DFT results

RbCoAsF6 in P1 by r²SCAN+U -> mean Bader charge (Rb) 0.93 e, mean Bader charge (Co) 1.51 e, mean Bader charge (As) 2.06 e, mean Bader charge (F) -0.75 e
orthorhombic Y₂Rh₅B₄ in Fmmm by r²SCAN -> interband ε2 (3 eV) 9.8, interband ε2 (5 eV) 8.6
orthorhombic Y₂RuRhAl in Imm2 by r²SCAN -> formation energy -0.73 eV per atom
LaAg3Se3 in R-3 by r²SCAN+rVV10 -> electron effective mass 0.21 electron masses